ScW2B6 (P6/mmm) by LAK → volume 9 Å³ per atom
RbHgScF$_{6}$ (rubidium mercury scandium fluoride) (P312, no. 149), uniaxial [11$\bar{2}$0] strain of +1.2% by vdW-DF-C09 → volume 19 Å³ per atom